AlIr₃WMo₂Ge₂ in Pm was studied in DFT-PBEsol, where its formation energy equals -0.08 eV/atom. Co₇Fe in Fmmm was studied in DFT-r2SCAN, where its formation energy equals -0.03 eV/atom. TiZr₄LuGe₄ in P4/m was studied in DFT-r2SCAN, where its formation energy equals -0.82 eV/atom. MgIr2CoC in P4/mmm was studied in DFT-PBEsol, where its formation energy equals -0.06 eV/atom. IrCuCl₆ in C2/m was studied in optPBE-vdW (remark: doubtful: it includes the strain energy of another functional's geometry), where its formation energy equals -0.62 eV/atom. GaFeBa₂O₅ in Ima2 was studied in PBE+U, where its formation energy equals -2.51 eV/atom. Pb2GaNbO6 in Fm-3m was studied in MS0, where its formation energy equals -1.93 eV/atom. CdZnH₄F₈ in F222 was studied in DFT-r2SCAN, where its formation energy equals -2.01 eV/atom. CdHg3S4 in P-43m was studied in DFT-r2SCAN, where its formation energy equals -0.37 eV/atom. Within BEEF-vdW, Rb2NaBi in P63/mmc is found to have a formation energy of -0.37 eV/atom. Within DFT-HSE06, Zn₄PdPtScLa in Amm2 (remark: doubtful: it relaxed to a cell whose proportions differ from the given one's by over 8%) is found to have a formation energy of -0.67 eV/atom. AuTi₅ in P4/mmm was studied in DFT-HSE06, where its formation energy equals -0.12 eV/atom.